Cd2GeSe4 (I-4) by WC → lowest ω_opt(Γ) (< 0 if imaginary) 51.48 cm-1
trirutile-type MgBi2O6, +1% [001] uniaxial strain by r2SCAN meta-GGA → lowest ω_opt(Γ) (< 0 if imaginary) 68.79 cm-1
FePt2Ni (No. 123), -0.75% [001] uniaxial strain by EAM (force field) → lowest ω_opt(Γ) (< 0 if imaginary) 101.8 cm-1
layered antiperovskite Na4OI2 by DFT (PBEsol) → lowest ω_opt(Γ) (< 0 if imaginary) 51.18 cm-1, average high-frequency dielectric constant 3.558, average lattice thermal conductivity at 300 K 1.169 W m-1 K-1, lattice thermal conductivity perpendicular to the c axis at 300 K 1.372 W m-1 K-1, κL,c(300 K) 0.762 W m-1 K-1, mean κ_lat of the monoisotopic crystal at T = 300 K 1.169 W m-1 K-1
CaCuRuGe2 (No. 119) by r2SCAN meta-GGA → lowest ω_opt(Γ) (< 0 if imaginary) 120.7 cm-1
Cr2FeAl (No. 47), (001)-plane biaxial strain: +1.2% by r2SCAN meta-GGA → lowest ω_opt(Γ) (< 0 if imaginary) 133.5 cm-1
γ-TiCu (P4/nmm) by GAM → lowest ω_opt(Γ) (< 0 if imaginary) 191.0 cm-1
ZnBr3 (No. 5) by r2SCAN meta-GGA → lowest ω_opt(Γ) (< 0 if imaginary) 34.83 cm-1, average high-frequency dielectric constant 3.525, directionally averaged long-wavelength refractive index 1.877
ScIrGa2 (No. 63) by PET-OMat-S (machine-learned potential) → lowest ω_opt(Γ) (< 0 if imaginary) 70.00 cm-1
HgZn7S6Te2 (P3m1) by DFT (PBEsol) → lowest ω_opt(Γ) (< 0 if imaginary) 21.68 cm-1, average lattice thermal conductivity at 300 K 3.870 W m-1 K-1, lattice thermal conductivity perpendicular to the c axis at 300 K 4.757 W m-1 K-1, mean κ_lat of the monoisotopic crystal at T = 300 K 3.979 W m-1 K-1
TiPtAl2 (No. 225) by DFT (PBEsol) → lowest ω_opt(Γ) (< 0 if imaginary) 143.5 cm-1
NbRh (P2/m), at 12 GPa by r2SCAN meta-GGA → lowest ω_opt(Γ) (< 0 if imaginary) 87.94 cm-1
Gd3GaO (Pm-3m) by HSE12s (remark: not the ground state) → lowest ω_opt(Γ) (< 0 if imaginary) 76.40 cm-1
GaIn2AlN4 (Cmmm) by r2SCAN meta-GGA → lowest ω_opt(Γ) (< 0 if imaginary) -180.9 cm-1
HfV3P2 (I4mm), -1.5% biaxial strain in the (110) plane by DFT (PBEsol) → lowest ω_opt(Γ) (< 0 if imaginary) 126.7 cm-1
Lu6As2PSb3 (C2/m) by DFT (PBEsol) → lowest ω_opt(Γ) (< 0 if imaginary) 64.12 cm-1
Sr2PdAgP2 (No. 187) by DFT (PBEsol) → lowest ω_opt(Γ) (< 0 if imaginary) 75.46 cm-1, 300 K lattice-scattering resistivity in the basal plane 11.32 μΩ cm, phonon-limited resistivity along the c axis at 300 K 5178 μΩ cm, λe-ph 0.224, electronic mean free path at T = 300 K 19.01 nm
InGaAlP3 (No. 186) by DFT (PBEsol) → lowest ω_opt(Γ) (< 0 if imaginary) 37.87 cm-1
GaAl3As3Sb (No. 160) by DFT (PBEsol) → lowest ω_opt(Γ) (< 0 if imaginary) 70.98 cm-1, average lattice thermal conductivity at 300 K 31.82 W m-1 K-1, lattice thermal conductivity perpendicular to the c axis at 300 K 30.85 W m-1 K-1, κL,c(300 K) 33.75 W m-1 K-1, mean κ_lat of the monoisotopic crystal at T = 300 K 32.20 W m-1 K-1
Au3AgNi2 (No. 123) by DFT (PBEsol) → lowest ω_opt(Γ) (< 0 if imaginary) 58.97 cm-1
NbNi2Cu (No. 139) by MACE-MPA-0 (machine-learned potential) → lowest ω_opt(Γ) (< 0 if imaginary) 179.1 cm-1
HfSn2O6 (No. 162), ε = +2.4% along [0001], all other strain components zero by DFT (PBEsol) → lowest ω_opt(Γ) (< 0 if imaginary) 101.7 cm-1, average high-frequency dielectric constant 4.711, directionally averaged long-wavelength refractive index 2.171
CuGa4AlTe8 (No. 111) by r2SCAN meta-GGA → lowest ω_opt(Γ) (< 0 if imaginary) 46.78 cm-1
Ti3ZnC (No. 194) by DFT (PBEsol) → lowest ω_opt(Γ) (< 0 if imaginary) 123.0 cm-1, 300 K lattice-scattering resistivity in the basal plane 100.6 μΩ cm, phonon-limited resistivity along the c axis at 300 K 38.66 μΩ cm, λe-ph 0.387, electronic mean free path at T = 300 K 3.369 nm
NbRhGe (No. 216) by DFT (PBEsol) → lowest ω_opt(Γ) (< 0 if imaginary) 203.2 cm-1, birefringence (ne − no) 0.000
ScPd2Ag (No. 123) by DFT (PBEsol) → lowest ω_opt(Γ) (< 0 if imaginary) 132.7 cm-1
Zn2Mg2SeTe3 (No. 160), +2% [11-20] uniaxial strain by DFT (PBEsol) → lowest ω_opt(Γ) (< 0 if imaginary) 28.18 cm-1
CsScS2 (No. 194) by DFT-LDA → lowest ω_opt(Γ) (< 0 if imaginary) 53.04 cm-1, average high-frequency dielectric constant 6.433, directionally averaged long-wavelength refractive index 2.536, birefringence (ne − no) -0.221
YScCd (No. 107) by HSEsol → lowest ω_opt(Γ) (< 0 if imaginary) 117.1 cm-1
GaAl6BN8 (No. 115) by DFT (PBEsol) → lowest ω_opt(Γ) (< 0 if imaginary) 195.8 cm-1, average high-frequency dielectric constant 4.909, average lattice thermal conductivity at 300 K 63.67 W m-1 K-1, lattice thermal conductivity perpendicular to the c axis at 300 K 64.55 W m-1 K-1, κL,c(300 K) 61.92 W m-1 K-1, mean κ_lat of the monoisotopic crystal at T = 300 K 65.53 W m-1 K-1
ScMoN3 (No. 40) by PET-OMat-S (machine-learned potential) → lowest ω_opt(Γ) (< 0 if imaginary) 97.33 cm-1
PtAl5 (No. 164), lattice fixed to that of NiAl5 by HSE06 hybrid DFT → lowest ω_opt(Γ) (< 0 if imaginary) 82.40 cm-1